Computed values

MgZn2O3 (space group I4/mmm), -0.8% biaxial strain in the (001) plane
functional: r2SCAN meta-GGA
strain perpendicular to the (001) plane: 0.798 %

Pd₅SnSe₂ (space group I4/mmm), biaxial ε∥ = +3%, (001) plane
functional: r2SCAN+D3(BJ)
strain perpendicular to the (001) plane: -3.645 %